First-principles data

[PBEsol] CdZn₂O₃ in Cc, monoclinic: average volume per atom = 13 Å³ per atom
[OFR2] La6RhSb2 in P31m, Pb substituting for Sb, 1 in 6: density of electronic states g(E) within roughly 0.4 eV on either side of the Fermi level = 1.199 states/eV per atom
[WC] MgTl2SiTe4 in I-42m, (100) surface, 16.7 Å film: calculated band gap = 0.8 eV
[optB86b-vdW] MgI2 in P3m1, sheet, 2 layers: ionization potential = 6.5 eV
[SevenNet-0 (machine-learned potential)] V₂Pt₃S₃Se₇ in Cm, monoclinic (remark: doubtful: it includes the strain energy of another functional's geometry): formation enthalpy = -0.5 eV/atom
[r2SCAN] (110) ZnAl₃ surface in P4/mmm, tetragonal, 4.0 Å thin film: mean nearest-neighbour (NN) spacing = 2.738 Å, slab thickness d between the centres of the outermost atoms = 2.102 Å, minimum interatomic distance = 2.690 Å
[PBEsol] KInH in R3̄m, rhombohedral, neutral K vacancy, periodic cell with 24 atoms (remark: doubtful: the moment doesn't fit the electron count, so bands are partly filled on this k-mesh): total magnetization of the cell = 0.555 μ_B, maximum local spin moment = 0.040 μ_B
[HSE12s] (010) Zr₂ZnAl surface in Amm2, orthorhombic, 10.1 Å thin film (remark: doubtful: it includes the strain energy of another functional's geometry): γ_surf = 1.9 J m-2
[HSE12s+SOC] (110) NbW₃ surface in Fm3̄m, cubic, 4.5 Å thin film: calculated band gap = 0.0 eV
[LDA] Mg₆FeO₈ in Fm3̄m, cubic, F replacing O (5-fold site), 1 out of 16: density of electronic states g(E) within roughly 0.4 eV on either side of the Fermi level = 0.274 states/eV per atom, spin polarisation in the vicinity of the Fermi level = -90.08 %, total magnetization of the cell = 4.998 μ_B, maximum local spin moment = 2.715 μ_B
[PBEsol] (010) double perovskite MgLa₂ZrO₆ surface, 5.8 Å thin film: γ_surf = 1.1 J m-2
[mBEEF] PtI₂Br in C2/c, monoclinic (remark: doubtful: it includes the strain energy of another functional's geometry): formation enthalpy = -0.3 eV/atom
[optB88-vdW] CaPd₂P₂ in P2/m, monoclinic, neutral antisite P on the Pd sublattice (site 2 of 2), periodic cell with 30 atoms: density of electronic states g(E) within roughly 0.4 eV on either side of the Fermi level = 0.354 states/eV per atom
[optB88-vdW] Pd₅HgP in P4/mmm, tetragonal, neutral Pd vacancy (12-fold site), periodic cell with 28 atoms: density of electronic states g(E) within roughly 0.4 eV on either side of the Fermi level = 0.414 states/eV per atom
[PBEsol] Ga₃BP₄ in Pmm2, orthorhombic: polycrystalline transverse sound velocity = 4.013 km s⁻¹, Debye temperature derived from elastic moduli = 508.1 K
[PBEsol] (100) Rb₃Mn₂Br₇ surface in I4/mmm, tetragonal, 7.9 Å thin film (remark: not the ground state): electron affinity χ = 3.5 eV